Compound, Symmetry, Functional, Net magnetic moment [μB/atom]
Sc2MgGeP4, "R-3m, No. 166", r2SCAN+rVV10, 0.0